## Hf-Ni-Zn compound Hf2Ni2Zn3 (space group C2/m, #12)
PET-OMat-S (machine-learned potential) results
remark: without LO-TO splitting
highest Γ-point phonon frequency: 258 cm-1